Computed values

crystal  case  theory  remark  result
solid Ti(C10H19BN)Cl3  molecular crystal, space group P21/c, 4 formula units per primitive cell  r²SCAN+rVV10//rev-vdW-DF2  the same calculation in rev-vdW-DF2 missed its lab check on differences between like compounds  static sublimation energy (no vibrations) 120.4 kJ/mol; sublimation enthalpy at 298 K (estimated as the static energy minus 2RT) 115.4 kJ/mol
sublimation Al2(C4H7O2)2(Et)4(s) → Al2(C4H7O2)2(Et)4(g) (C4H7O2 has SMILES CC(=O)C(C)[O-])  molecular crystal, space group P-1, 2 formula units per primitive cell, an ordered model of a disordered crystal  PBE0-D4//rev-vdW-DF2  the same calculation in rev-vdW-DF2 missed its lab check on differences between like compounds  static sublimation energy (no vibrations) 132.5 kJ/mol; sublimation enthalpy at 298 K (estimated as the static energy minus 2RT) 127.6 kJ/mol; D4 dispersion part of the static sublimation energy 119.2 kJ/mol
sublimation Ga3(CH4N)3H6(s) → Ga3(CH4N)3H6(g) (CH4N has SMILES C[NH-])  molecular crystal, space group Pna21, 4 formula units per primitive cell  rev-vdW-DF2  this method missed its lab check on differences between like compounds; this functional's sublimation energies depend on the pseudopotentials  static sublimation energy (no vibrations) 99.2 kJ/mol; sublimation enthalpy at 298 K (estimated as the static energy minus 2RT) 94.2 kJ/mol; energy to separate the crystal into unrelaxed molecules 102.7 kJ/mol; energy change of a free molecule on relaxing from its shape in the crystal -3.5 kJ/mol
solid Ga(C12H22N3)(Me)2 (C12H22N3 has SMILES CN(C)Cc1ccc(CNC(C)(C)C)[n-]1)  molecular crystal, space group P21/c, 4 formula units per primitive cell, hypothetical packing copied from the Al analogue  rev-vdW-DF2  this method missed its lab check on differences between like compounds; this functional's sublimation energies depend on the pseudopotentials  static sublimation energy (no vibrations) 129.1 kJ/mol; sublimation enthalpy at 298 K (estimated as the static energy minus 2RT) 124.1 kJ/mol; energy to separate the crystal into unrelaxed molecules 137.3 kJ/mol; energy change of a free molecule on relaxing from its shape in the crystal -8.1 kJ/mol
solid Zr(C14H18Si2)(NEt2)2 (C14H18Si2 has SMILES C[Si]1(C)c2ccc[c-]2[Si](C)(C)c2ccc[c-]21)  molecular crystal, space group P21/c, 4 formula units per primitive cell  r²SCAN+rVV10//rev-vdW-DF2  the same calculation in rev-vdW-DF2 missed its lab check on differences between like compounds  static sublimation energy (no vibrations) 149.3 kJ/mol; sublimation enthalpy at 298 K (estimated as the static energy minus 2RT) 144.3 kJ/mol
sublimation of 2 WOCl4(s) to W2Cl8O2(g)  chain structure, space group I4, 1 formula unit per primitive cell  r²SCAN-D4//rev-vdW-DF2  the same calculation in rev-vdW-DF2 missed its lab check on differences between like compounds  static sublimation energy (no vibrations) 161.5 kJ/mol; sublimation enthalpy at 298 K 156.5 kJ/mol
sublimation 1/2 Ga2(C2H6NO)2(Me)4(s) → GaC4H12NO(g) (C2H6NO has SMILES CN(C)[O-])  molecular crystal, space group P21/c, 2 formula units per primitive cell  r²SCAN+rVV10//rev-vdW-DF2  the same calculation in rev-vdW-DF2 missed its lab check on differences between like compounds  static sublimation energy (no vibrations) 139.7 kJ/mol; sublimation enthalpy at 298 K 131.5 kJ/mol
solid Ga(C17H30N3)(Me)2 (C17H30N3 has SMILES C1CCC(N=C([N-]C2CCCCC2)N2CCCC2)CC1)  molecular crystal, space group Pbcn, 4 formula units per primitive cell, hypothetical packing copied from the Al analogue  r²SCAN+rVV10//rev-vdW-DF2  the same calculation in rev-vdW-DF2 missed its lab check on differences between like compounds  static sublimation energy (no vibrations) 145.4 kJ/mol; sublimation enthalpy at 298 K (estimated as the static energy minus 2RT) 140.4 kJ/mol
solid C11H23PSi (SMILES C[Si](C)(C)P1C2CCCC1CCC2)  molecular crystal, space group P21/c, 4 formula units per primitive cell  rev-vdW-DF2  this method missed its lab check on differences between like compounds; this functional's sublimation energies depend on the pseudopotentials  static sublimation energy (no vibrations) 104.7 kJ/mol; sublimation enthalpy at 298 K (estimated as the static energy minus 2RT) 99.7 kJ/mol; energy to separate the crystal into unrelaxed molecules 106.3 kJ/mol; energy change of a free molecule on relaxing from its shape in the crystal -1.6 kJ/mol
solid Ti(C15H28N3)(NMe2)3 (C15H28N3 has SMILES CN(C)C(=NC1CCCCC1)[N-]C1CCCCC1)  molecular crystal, space group P21/c, 4 formula units per primitive cell  r²SCAN+rVV10//rev-vdW-DF2  the same calculation in rev-vdW-DF2 missed its lab check on differences between like compounds  static sublimation energy (no vibrations) 149.1 kJ/mol; sublimation enthalpy at 298 K 145.5 kJ/mol
solid Zn(Me)2  molecular crystal, space group P21/c, 4 formula units per primitive cell  r²SCAN+rVV10//rev-vdW-DF2  the same calculation in rev-vdW-DF2 missed its lab check on differences between like compounds  static sublimation energy (no vibrations) 54.1 kJ/mol; sublimation enthalpy at 298 K 48.8 kJ/mol
solid Al(tBu)3  molecular crystal, space group P21/c, 8 formula units per primitive cell, an ordered model of a disordered crystal  PBE0-D4//rev-vdW-DF2  the same calculation in rev-vdW-DF2 missed its lab check on differences between like compounds  static sublimation energy (no vibrations) 77.7 kJ/mol; sublimation enthalpy at 298 K (estimated as the static energy minus 2RT) 72.8 kJ/mol; D4 dispersion part of the static sublimation energy 88.2 kJ/mol
solid Nb(acac)(OMe)2Cl2  molecular crystal, space group P21/c, 4 formula units per primitive cell  r²SCAN+rVV10//rev-vdW-DF2  the same calculation in rev-vdW-DF2 missed its lab check on differences between like compounds  static sublimation energy (no vibrations) 119.7 kJ/mol; sublimation enthalpy at 298 K (estimated as the static energy minus 2RT) 114.8 kJ/mol
the sublimation Sn(Me)3(OH)(s) → Sn(Me)3(OH)(g)  chain structure, space group P21, an ordered model of a disordered crystal  r²SCAN-D4//rev-vdW-DF2  the same calculation in rev-vdW-DF2 missed its lab check on differences between like compounds  static sublimation energy (no vibrations) 98.6 kJ/mol; sublimation enthalpy at 298 K 90.8 kJ/mol; D4 dispersion part of the static sublimation energy 31.8 kJ/mol
solid Ga(C9H21Sb)(tBu)3 (C9H21Sb has SMILES C[CH](C)[Sb]([CH](C)C)[CH](C)C)  molecular crystal, space group P21/c, 4 formula units per primitive cell  rev-vdW-DF2  this method missed its lab check on differences between like compounds; this functional's sublimation energies depend on the pseudopotentials  static sublimation energy (no vibrations) 136.2 kJ/mol; sublimation enthalpy at 298 K (estimated as the static energy minus 2RT) 131.3 kJ/mol; energy to separate the crystal into unrelaxed molecules 139.6 kJ/mol; energy change of a free molecule on relaxing from its shape in the crystal -3.4 kJ/mol
solid Co(C7H10N2)2(C8H5F3NO)2 (C7H10N2 has SMILES CN(C)c1ccncc1, C8H5F3NO has SMILES [O-]C(=Cc1ccccn1)C(F)(F)F)  molecular crystal, space group P-1, 1 formula unit per primitive cell  rev-vdW-DF2  this method missed its lab check on differences between like compounds; a free molecule has an imaginary mode; this functional's sublimation energies depend on the pseudopotentials  static sublimation energy (no vibrations) 229.2 kJ/mol; sublimation enthalpy at 298 K 224.2 kJ/mol; energy to separate the crystal into unrelaxed molecules 236.0 kJ/mol; energy change of a free molecule on relaxing from its shape in the crystal -6.9 kJ/mol
solid Mo(C11H11)(allyl)(CO)2 (C11H11 has SMILES Cc1ccc(C)[c-]2cccc12)  molecular crystal, space group P21/c, 4 formula units per primitive cell  rev-vdW-DF2  this method missed its lab check on differences between like compounds; this functional's sublimation energies depend on the pseudopotentials  static sublimation energy (no vibrations) 118.4 kJ/mol; sublimation enthalpy at 298 K (estimated as the static energy minus 2RT) 113.4 kJ/mol; energy to separate the crystal into unrelaxed molecules 120.9 kJ/mol; energy change of a free molecule on relaxing from its shape in the crystal -2.5 kJ/mol
sublimation 1/4 Cu4(hmds)4(s) → CuC6H18NSi2(g)  molecular crystal, space group P2/c, 2 formula units per primitive cell  rev-vdW-DF2  this method missed its lab check on differences between like compounds; this functional's sublimation energies depend on the pseudopotentials  static sublimation energy (no vibrations) 278.8 kJ/mol; sublimation enthalpy at 298 K (estimated as the static energy minus 2RT) 273.8 kJ/mol
sublimation Ag2(thd)2(PEt3)2(s) → Ag2(thd)2(PEt3)2(g)  molecular crystal, space group P-1, 2 formula units per primitive cell  r²SCAN-D4//rev-vdW-DF2  the same calculation in rev-vdW-DF2 missed its lab check on differences between like compounds  static sublimation energy (no vibrations) 175.6 kJ/mol; sublimation enthalpy at 298 K (estimated as the static energy minus 2RT) 170.6 kJ/mol; D4 dispersion part of the static sublimation energy 128.7 kJ/mol
solid Al(hmds)(C7H13N)H2 (C7H13N has SMILES C1CN2CCC1CC2)  molecular crystal, space group P21/c, 4 formula units per primitive cell, hypothetical packing copied from the Ga analogue  r²SCAN-D4//rev-vdW-DF2  the same calculation in rev-vdW-DF2 missed its lab check on differences between like compounds  static sublimation energy (no vibrations) 117.6 kJ/mol; sublimation enthalpy at 298 K (estimated as the static energy minus 2RT) 112.6 kJ/mol; D4 dispersion part of the static sublimation energy 74.7 kJ/mol
sublimation 1/2 Al2(C3H7S)6(s) → AlC9H21S3(g) (C3H7S has SMILES CC(C)[S-])  molecular crystal, space group P-1, 1 formula unit per primitive cell, an ordered model of a disordered crystal  r²SCAN-D4//rev-vdW-DF2  the same calculation in rev-vdW-DF2 missed its lab check on differences between like compounds  static sublimation energy (no vibrations) 166.1 kJ/mol; sublimation enthalpy at 298 K (estimated as the static energy minus 2RT) 161.2 kJ/mol
solid Hf(C6H7N2)2(NMe2)2 (C6H7N2 has SMILES CN=c1cccc[n-]1)  molecular crystal, space group Fdd2, 2 formula units per primitive cell, hypothetical packing copied from the Ti analogue  rev-vdW-DF2  this method missed its lab check on differences between like compounds; this functional's sublimation energies depend on the pseudopotentials  static sublimation energy (no vibrations) 129.4 kJ/mol; sublimation enthalpy at 298 K (estimated as the static energy minus 2RT) 124.4 kJ/mol; energy to separate the crystal into unrelaxed molecules 132.5 kJ/mol; energy change of a free molecule on relaxing from its shape in the crystal -3.1 kJ/mol
solid Zr(C5H4SiMe3)(C7H7) (C5H4SiMe3 has SMILES C[Si](C)(C)c1cc[cH-]c1, C7H7 has SMILES C1=CC=C[CH-]C=C1)  molecular crystal, space group P21/c, 4 formula units per primitive cell  PBE0-D4//rev-vdW-DF2  the same calculation in rev-vdW-DF2 missed its lab check on differences between like compounds  static sublimation energy (no vibrations) 101.8 kJ/mol; sublimation enthalpy at 298 K 96.2 kJ/mol; D4 dispersion part of the static sublimation energy 110.1 kJ/mol
solid Ga(CH2SiMe3)3 (CH2SiMe3 has SMILES C[Si](C)(C)[CH2-])  molecular crystal, space group P-1, 2 formula units per primitive cell, hypothetical packing copied from the In analogue  PBE0-D4//rev-vdW-DF2  the same calculation in rev-vdW-DF2 missed its lab check on differences between like compounds  static sublimation energy (no vibrations) 98.4 kJ/mol; sublimation enthalpy at 298 K (estimated as the static energy minus 2RT) 93.4 kJ/mol; D4 dispersion part of the static sublimation energy 133.3 kJ/mol
solid CH3GeNO (SMILES O=C=[N][GeH3])  molecular crystal, space group Pnma, 4 formula units per primitive cell  PBE0-D4//rev-vdW-DF2  the same calculation in rev-vdW-DF2 missed its lab check on differences between like compounds  static sublimation energy (no vibrations) 56.7 kJ/mol; sublimation enthalpy at 298 K 50.4 kJ/mol; D4 dispersion part of the static sublimation energy 44.2 kJ/mol
sublimation 1/2 Ga2(mmp)2Cl4(s) → GaC5Cl2H11O2(g)  molecular crystal, space group P21/c, 2 formula units per primitive cell  r²SCAN-D4//rev-vdW-DF2  the same calculation in rev-vdW-DF2 missed its lab check on differences between like compounds  static sublimation energy (no vibrations) 152.0 kJ/mol; sublimation enthalpy at 298 K 146.1 kJ/mol
solid Mo(C11H19N2)3(NMe2) (C11H19N2 has SMILES CC(C)(C)c1cc(C(C)(C)C)[n-]n1)  molecular crystal, space group P-1, 2 formula units per primitive cell, an ordered model of a disordered crystal  PBE0-D4//rev-vdW-DF2  the same calculation in rev-vdW-DF2 missed its lab check on differences between like compounds  static sublimation energy (no vibrations) 134.3 kJ/mol; sublimation enthalpy at 298 K (estimated as the static energy minus 2RT) 129.3 kJ/mol; D4 dispersion part of the static sublimation energy 173.5 kJ/mol
solid Fe(C5Me5)2  molecular crystal, space group Cmce, 2 formula units per primitive cell  r²SCAN+rVV10//rev-vdW-DF2  the same calculation in rev-vdW-DF2 missed its lab check on differences between like compounds  static sublimation energy (no vibrations) 119.5 kJ/mol; sublimation enthalpy at 298 K 115.5 kJ/mol
solid Zn(tmeda)(C4H7)2 (C4H7 has SMILES [CH-]=C(C)C)  molecular crystal, space group P21/c, 4 formula units per primitive cell  rev-vdW-DF2  this method missed its lab check on differences between like compounds; this functional's sublimation energies depend on the pseudopotentials  static sublimation energy (no vibrations) 122.4 kJ/mol; sublimation enthalpy at 298 K (estimated as the static energy minus 2RT) 117.4 kJ/mol; energy to separate the crystal into unrelaxed molecules 128.3 kJ/mol; energy change of a free molecule on relaxing from its shape in the crystal -6.0 kJ/mol
solid Ru(C5Me5)2  molecular crystal, space group Cmce, 2 formula units per primitive cell, hypothetical packing copied from the Fe analogue  r²SCAN+rVV10//rev-vdW-DF2  the same calculation in rev-vdW-DF2 missed its lab check on differences between like compounds  static sublimation energy (no vibrations) 113.5 kJ/mol; sublimation enthalpy at 298 K 108.8 kJ/mol
crystalline Co(acac)3  molecular crystal, space group P21/c, 4 formula units per primitive cell  r²SCAN+rVV10//rev-vdW-DF2  the same calculation in rev-vdW-DF2 missed its lab check on differences between like compounds  static sublimation energy (no vibrations) 153.5 kJ/mol; sublimation enthalpy at 298 K 146.8 kJ/mol
bulk solid Zr(C5H5)2Cl2  molecular crystal, space group P-1, 4 formula units per primitive cell  r²SCAN+rVV10//rev-vdW-DF2  the same calculation in rev-vdW-DF2 missed its lab check on differences between like compounds  static sublimation energy (no vibrations) 116.1 kJ/mol; sublimation enthalpy at 298 K 110.8 kJ/mol